Computed values

GGA-PBE predicts that trigonal Al2InGa3N6 [P31m] (remark: doubtful: it includes the strain energy of another functional's geometry) has a formation enthalpy of -0.70 eV/atom.
GGA-PBE gives RbK2Mn2F7 [I4/mmm] (remark: not the ground state) a frequency of the lowest Γ-point optical mode (negative values denote imaginary frequencies) of 58.69 cm^-1.